When a substrate-free Hf₀.₅Zr₀.₅O₂ film 8 cation layers thick, cut parallel to the (101) plane of the non-polar Pbcn crystal (indexed with a = 4.9 Å, b = 5.7 Å, c = 5.2 Å, alternating Hf/Zr layers, no adsorbates) is calculated with HSE06 on r2SCAN+rVV10 geometries (remark: this method missed its lab check; it may have no barrier to the lower form; only metastable; the k-mesh can miss a band edge), the bulk-referenced IP of the surface with the higher vacuum energy is 7.95 eV and the ionization energy (IE) from the bulk VBM to the lower of the two faces' vacuum levels is 6.96 eV.